Computed values

Crystal  Symmetry  Case  Theory  Remark  Energy relative to the R3m order with 14% unlike pairs [meV/atom]
GaAl3BAs5  R3m  R3m order with 29% unlike pairs  PBEsol  -  7.807
Cd5SSeTe3  R3m  R3m-type order, 21% pairs of dissimilar atoms  vdW-DF  doubtful: it includes the strain energy of another functional's geometry  0.464